hybrid DFT (HSE06) gives trigonal Ga2AlP2Sb(11-20) (P3m1, No. 156) (6.1 Å slab) a theoretical direct gap Eg,dir of 0.890 eV.